Calculated properties

We ran r2SCAN+rVV10//rev-vdW-DF2 on the surface reaction RuO(C2H5)F3(ads) + H(ads) → RuOF3(ads) + C2H6(ads) on Ru(0001) (remark: this method puts whole depositions too far uphill) and found that its ΔE_rxn (species adsorbed separately) is 0.22 eV.
When the reaction Ru(tmm)(CO)3 → C7H5O3Ru* + H* (by C-H scission; Ru(tmm)(CO)3 = tricarbonyl(trimethylenemethane)ruthenium) at a full inhibitor layer of ethanol (bound by EtOH → C2H5O* + ½ H2; 5.9 per nm²), less one molecule per cell, on bare Mo(110) (1.54 nm² cell) is calculated with optB88-vdW//r2SCAN+rVV10 (remark: not checked against measurements; the inhibitors move aside, over an unknown barrier; the reference layer relaxed to a lower form), the reaction energy before product desorption, relative to the separated reactants is -0.20 eV.